First-principles data

We ran HISS on a Si dangling bond (backed by three Si) with added NH2 near the interface of nitrided SiO2 on Si(001) (1.4 Å from interface 1 on the Si side) (remark: one site in one model; the site was built around H, so may be tight; a lower structure may be missing; its depth differs with its charge; not checked against measurements) and found that its BE relative to a free NH2 radical (positive = bound), charge state 0 initial and final is 3.81 eV, its binding energy (positive if bound) relative to a free NH2 radical, Fermi level at the VBM of Si is 3.78 eV, its binding energy (positive if bound) relative to a free NH2 radical, Fermi level at mid-gap of Si is 3.81 eV and its Eb relative to an isolated NH2 radical (positive if bound), EF at the conduction-band minimum of Si is 3.57 eV.